Calculated properties

Ca2RhCu3Ga4 (space group #115) by r²SCAN -> elastic tensor component C11 123 GPa, elastic tensor component C12 57.0 GPa, elastic tensor component C13 72.7 GPa, elastic tensor component C33 141 GPa, elastic tensor component C44 49.6 GPa, elastic tensor component C66 41.8 GPa
YMg11Ag (space group #12) by r²SCAN -> elastic tensor component C46 0.3 GPa
LuNiC2 (space group #38) by r²SCAN -> elastic tensor component C44 146 GPa, elastic tensor component C55 93.6 GPa, elastic tensor component C66 88.1 GPa
Zr6In2S (space group #225) by r²SCAN -> elastic tensor component C11 142 GPa, elastic tensor component C12 85.9 GPa, elastic tensor component C44 51.2 GPa
Nb3Ru5B2 (space group P4/mbm) by r²SCAN -> elastic tensor component C11 477 GPa, elastic tensor component C12 200 GPa, elastic tensor component C13 176 GPa, elastic tensor component C33 536 GPa, elastic tensor component C44 163 GPa, elastic tensor component C66 157 GPa
La4GeAs2S (space group #10) by r2SCAN+rVV10 -> elastic tensor component C44 55.2 GPa, elastic tensor component C55 56.1 GPa, elastic tensor component C66 43.2 GPa, elastic tensor component C15 -20.7 GPa, elastic tensor component C25 19.1 GPa, elastic tensor component C35 -2.1 GPa
Mn5CrO8 (space group #12) by r2SCAN+U -> elastic tensor component C44 34.2 GPa, elastic tensor component C55 55.4 GPa, elastic tensor component C66 54.7 GPa, elastic tensor component C15 -16.3 GPa, elastic tensor component C25 15.1 GPa, elastic tensor component C35 -13.6 GPa
Bi2TeO5 (space group #14) by r²SCAN -> elastic tensor component C46 9.1 GPa
BaSrMg2F8 (space group #82) by r²SCAN -> elastic tensor component C11 90.8 GPa, elastic tensor component C12 58.3 GPa, elastic tensor component C13 41.8 GPa, elastic tensor component C33 81.1 GPa, elastic tensor component C44 18.6 GPa, elastic tensor component C66 22.5 GPa
Zr2TiPt (space group P4/mmm) by r²SCAN -> elastic tensor component C11 170 GPa, elastic tensor component C12 119 GPa, elastic tensor component C13 102 GPa, elastic tensor component C33 185 GPa, elastic tensor component C44 45.3 GPa, elastic tensor component C66 50.2 GPa
calcium aluminum pentahydride (space group #14) by r²SCAN -> elastic tensor component C46 -5.3 GPa
NiPt (space group #1) by r²SCAN -> elastic tensor component C24 3.8 GPa, elastic tensor component C25 -15.0 GPa, elastic tensor component C26 20.6 GPa, elastic tensor component C34 -14.0 GPa, elastic tensor component C35 -5.3 GPa, elastic tensor component C36 -15.6 GPa